Q: What does r²SCAN+rVV10 give for GaCl3 adsorbed on a full inhibitor layer of aniline (bound by aniline → C6H6N* + ½ H2; 2.6 per nm²), less one molecule per cell, on bare molybdenum(110) (surface cell area 1.54 nm²)?
A: The nearest-neighbor distance from the molecule's Cl to surface Mo is 2.69 Å, the d(Ga_mol···N_inh), shortest is 1.94 Å, the vertical position of the precursor's Ga atom relative to the topmost non-hydrogen atom of the unperturbed layer, positive above is 1.4 Å and the net Bader charge of the adsorbed molecule is -0.22 e.